DFT results

Within r²SCAN+rVV10, tetraisopropoxohafnium adsorbed on SiOCH, modeled as methylated amorphous SiO₂ with 2.8 Si-CH₃ and 1.4 OH per nm² (supercell area of 1.45 nm²) (remark: one patch of a glass that a learned potential made; the slab may have a lower form) is found to have a shortest distance from the molecule's Hf to the surface's O of 2.16 Å, a shortest distance from the molecule's O to the surface's Si of 1.80 Å, an elongation of the molecule's most stretched Hf-O bond on adsorption of 15 % and a net Bader charge of the adsorbed molecule of -0.01 e. the transition state for diffusion of H into the W(110) surface (1.8 H atoms/nm², between its most stable site up to 2.15 Å deep and that 2.15 to 4.3 Å deep) was studied in rev-vdW-DF2, where its largest displacement of a host atom equals 0.11 Å and its strain energy of the host lattice equals 0.29 eV. Within r²SCAN-D4//PBE0-D3(BJ), the gas-phase reaction BBr3(CO) → BBr3 + CO (remark: this method missed its lab check) is found to have a bond dissociation enthalpy at 298 K of 29.1 kJ/mol. cation-deficient rocksalt Al₀.₇₅Sc₀.₂₅N with 18.8% Si and 6.25% compensating vacancies on the cation sublattice (zero pressure, one Al₂₄Sc₁₂Si₉N₄₈ SQS) was studied in PBEsol (remark: the same calculation in HSE06 missed its lab check), where its calculated band gap (counting any defect levels) equals 1.14 eV. Within CCSD(T)//ωB97X-D3(BJ), the gas-phase insertion CuCl + SiF2 → Cu(SiClF2) (remark: the same calculation in ωB97M-V missed its lab check on transition metals' reaction enthalpies) is found to have a reaction enthalpy at 298 K of -172.5 kJ/mol. Within r²SCAN+rVV10, a wurtzite Al₀.₆₇Sc₀.₃₃N(0001) film sandwiched between Ti-terminated TiN(111) electrodes under short-circuit conditions (thickness = 16 cation planes, lower-concentration cation in ordered zigzag chains, misfit strain applied to the rock-salt TiN electrodes, abrupt interfaces and a single domain assumed) (remark: not checked against measurements) is found to have a lower principal strain of the electrode to fit the film (positive if tensile) of -5.6 % and a higher principal strain of the electrode to fit the film (positive if tensile) of -5.1 %. An O atom (bonded to 2 In and 2 Zn; 2.99 Å from the defect) at an O vacancy holding one H (charge +1; as H on metal; the missing O was bonded to 1 In, 1 Ga and 2 Zn; nearest metals Ga at 1.8 Å, Zn at 2.0 Å, Zn at 2.4 Å, In at 2.6 Å and Zn at 3.5 Å) in amorphous mixed oxide of indium, gallium and zinc in the atomic proportions 2:1:3 was studied in HSE06 on r²SCAN geometries (remark: such values missed their lab check; a learned potential made the glass), where its quadrupole coupling C_Q of ¹⁷O equals 5.85 MHz. PH₂ adsorbed on CoAl(110) exposing both Al and Co atoms was studied in RPBE//rev-vdW-DF2 (remark: the same calculation in rev-vdW-DF2 missed its lab check), where its formation energy (against PH3(g) and H2(g)) equals -1.53 eV. the Rb + Rb system (two neutral atoms in free space) (lowest-energy state found, classical scattering from the repulsive branch, as a function of c.m. collision energy) was studied in scalar-relativistic CCSD(T) (remark: not checked against measurements), where its momentum-transfer cross section (at 100 eV) equals 5.44 Å², its momentum-transfer cross section (at 300 eV) equals 3.11 Å², its momentum-transfer cross section (at 1000 eV) equals 1.56 Å² and its momentum-transfer cross section (at 3000 eV) equals 0.815 Å². Within detailed balance with unit sticking on RPBE//rev-vdW-DF2, SiCl2 adsorbed on Si-terminated TiSi(210) (axes b < c < a) (remark: the same calculation in rev-vdW-DF2 missed its lab check on binding energies) is found to have a log10 of the desorption rate constant in s⁻¹ (200 °C) of 2.3, a log10 of the desorption rate constant in s⁻¹ (300 °C) of 4.8 and a log10 of the desorption rate constant in s⁻¹ (400 °C) of 6.5. Within optB88-vdW//rev-vdW-DF2, the reaction CCHCHCHCCHC* → CCHCCHCHCC* + H* on Ru(10-11) (remark: the same calculation in rev-vdW-DF2 missed its lab check) is found to have an activation barrier from the adsorbed reactant of 0.95 eV. An O atom (bonded to 3 Al at 1.78 to 1.91 Å; 2.8 Å from the defect's centre; 4.1 Å into the amorphous Al2O3 from the interface) at an O vacancy (charge +2; 5.8 Å into the amorphous Al2O3 from the interface) in a stack of Al₂O₃ on the cation-terminated (001) face of In₀.₅Ga₀.₅As was studied in r²SCAN ΔSCF on HSE06 geometries (remark: atoms' shifts narrowly missed their lab check; one small model of the interface; the alloy is an ordered stand-in; atoms move off their sites), where its core-level O 1s binding-energy shift (relative to the mean line inside the amorphous Al2O3 without the defect) equals -0.08 eV. Within r²SCAN+rVV10, CF₄ on an initially clean (111) surface of Cu₂O (coverage 0.81 × 10¹⁴ cm⁻², molecular state) (remark: the surface is metastable, as it has a lower form) is found to have a net Bader charge on the adsorbate of -0.04 e and a vacuum level shift on adsorption of -0.14 eV. Methanethiol adsorbed on amorphous Al2O3 with 7.2 OH per nm² (1.11 nm² cell, gas at 10 Pa) was studied in transition-state theory on HSE06-D3(BJ)//r²SCAN+rVV10 (remark: not checked against measurements; one patch of a glass that a learned potential made; the slab has a lower form), where its log10 of the equilibrium fractional coverage by the intact molecule, ignoring reactions (250 °C) equals -5.3. NH3 adsorbed on Al/Ir-terminated IrAl(110) was studied in optB88-vdW//rev-vdW-DF2 (remark: the same calculation in rev-vdW-DF2 missed its lab check on binding energies), where its harmonic free energy of adsorption at 10 Pa (200 °C) equals 0.26 eV, its harmonic free energy of adsorption at 10 Pa (300 °C) equals 0.48 eV and its harmonic free energy of adsorption at 10 Pa (400 °C) equals 0.69 eV. the step c-[CH(SiI)CHCHCHCH](ad) → c-[CH(Si)CHCHCHCH](ad) + I(ad) on the Si-terminated (011) facet of PtSi (b < a < c) was studied in rev-vdW-DF2 (remark: the saddle has no imaginary mode on a rigid slab), where its I-Si distance in the transition state (breaking bond) equals 2.80 Å, its net Bader charge on the adsorbate in the transition state equals -0.86 e and its zero-point correction to the forward barrier equals -0.02 eV.